## In5Sn2Bi5 intermetallic [C2/m], (100) surface plane
r2SCAN+rVV10 results
surface energy per unit area: 0.5 J/m²

## GaNb3O9 [Pmc21], (102) surface
r2SCAN meta-GGA results
surface energy per unit area: 0.9 J/m²

## barium strontium gold germanide (BaSrAuGe3) [Fmmm], (111) surface plane
r2SCAN meta-GGA results
surface energy per unit area: 0.6 J/m²

## lanthanum gadolinium tantalum oxide (LaGd3Ta12O36) [Cm], (100) surface plane
r2SCAN meta-GGA results
surface energy per unit area: 1.2 J/m²

## (311)-oriented rock salt HgPo surface
r2SCAN meta-GGA results
surface energy per unit area: 0.2 J/m²

## Sc3GaN [Pm-3m], (100) surface
r2SCAN meta-GGA results
surface energy per unit area: 1.5 J/m²

## gold titanium nitride (AuTi5N4) [P6_3/mmc], (10-18) surface plane
r2SCAN meta-GGA results
surface energy per unit area: 2.1 J/m²

## Cs4BaI6 [R-3c], (10-11) surface
r2SCAN+rVV10 results
surface energy per unit area: 0.2 J/m²

## LiSrAs [Pnma], (101) surface
r2SCAN meta-GGA results
surface energy per unit area: 0.8 J/m²

## ZrNb7Ga24 intermetallic [P4/mmm], (001) surface plane
r2SCAN meta-GGA results
surface energy per unit area: 1.5 J/m²

## Heusler Au2ZrIn [Fm-3m], (331) surface
DFT (PBEsol) results
remark: perhaps lowered by a distortion
surface energy per unit area: 1.2 J/m²

## (101)-oriented Ruddlesden-Popper Sr3Fe2O6 surface [I4/mmm]
r2SCAN meta-GGA results
surface energy per unit area: 0.9 J/m²

## Mg3Rh2Cd3 [R3m], (01-18) surface
r2SCAN meta-GGA results
surface energy per unit area: 1.0 J/m²

## (104)-oriented La2HgO2S2 surface [P4_2/nmc]
r2SCAN meta-GGA results
surface energy per unit area: 0.5 J/m²

## (10-11)-oriented C36 ZrFe2 surface
r2SCAN meta-GGA results
surface energy per unit area: 2.4 J/m²

## strontium nickel oxide (SrNiO3) [Pm-3m], (221) surface plane
r2SCAN meta-GGA results
surface energy per unit area: 0.9 J/m²

## AgBi24Te23Se24 [P1], (001) surface
r2SCAN+rVV10 results
surface energy per unit area: 0.3 J/m²

## strontium calcium beryllium oxide (Sr9Ca17BeO27) [R3m], (01-12) surface plane
r2SCAN meta-GGA results
surface energy per unit area: 0.7 J/m²

## La2Ru3Ga9 intermetallic [Cmcm], (310) surface plane
r2SCAN meta-GGA results
surface energy per unit area: 1.2 J/m²

## (100)-oriented CrGeO2 surface [R-3m]
r2SCAN meta-GGA results
surface energy per unit area: 1.1 J/m²

## (112)-oriented C8O4Se2 surface [Pnnm]
r2SCAN+rVV10 results
surface energy per unit area: 0.2 J/m²

## potassium copper zirconium sulfide (KCuZrS3) [Cmcm], (011) surface plane
r2SCAN+rVV10 results
surface energy per unit area: 0.6 J/m²

## (110)-oriented Y2Ge2O7 surface [C2/m]
r2SCAN meta-GGA results
surface energy per unit area: 1.0 J/m²

## silver rhodium telluride (AgRhTe4) [P2/m], (100) surface plane
r2SCAN+rVV10 results
surface energy per unit area: 0.5 J/m²

## MgGa2SnAs4 [I-4], (110) surface
r2SCAN+rVV10 results
remark: may be polar
surface energy per unit area: 0.8 J/m²

## tungsten nitride (WN2) [Fd-3m], (100) surface plane
r2SCAN meta-GGA results
remark: may be polar
surface energy per unit area: 2.2 J/m²

## (0001)-oriented Ti2CO surface [R-3m]
r2SCAN meta-GGA results
surface energy per unit area: 1.7 J/m²

## BaBr4 [P-1], (02-1) surface
r2SCAN+rVV10 results
surface energy per unit area: 0.2 J/m²

## Fe2Co13 [C2/m], (310) surface
r2SCAN meta-GGA results
surface energy per unit area: 2.7 J/m²

## zinc scandium nitride (ZnSc4N3) [P6_3/mmc], (10-10) surface plane
r2SCAN meta-GGA results
surface energy per unit area: 1.3 J/m²

## erbium chromium carbide (Er2Cr2C3) [C2/m], (001) surface plane
r2SCAN meta-GGA results
surface energy per unit area: 1.7 J/m²

## strontium hafnium oxide (Sr6HfO8) [Fm-3m], (111) surface plane
r2SCAN meta-GGA results
surface energy per unit area: 1.2 J/m²